Calculated properties

crystal & space group & theory & result \\
\hline
trigonal SbAlPAs & P3m1 & PBE+D3 & volume 27 Å³/atom \\
monoclinic ZrMo2N3 & C2/m & MACE-MPA-0 (machine-learned potential) & E_f -0.7 eV atom⁻¹ \\